Calculated properties

1. O2 adsorbed on fluorinated α-Al2O3(1-102), with 8.2 terminal F and 8.2 bridging F per nm², coverage 0.82 per nm², intact: r2SCAN+rVV10 (remark: the surface is metastable, as it has a lower form) min. nonbonded d(O···F), O in adsorbate, F in surface 2.83 Å, largest O-O bond length change, adsorbed minus free molecule -0.001 Å